HSE06 ΔSCF on r²SCAN geometries gives the Ag interstitial in wurtzite gallium mononitride [P6<sub>3</sub>mc, no. 186] (charge +1, atom: Ag with 5 N at 2.06 to 2.55 Å and 5 Ga at 2.29 to 2.57 Å, part of the defect) (remark: such values missed their lab check, which had only other elements) an Ag 3d XPS chemical shift vs. Ag on the Ga site (q = -2) of 3.51 eV.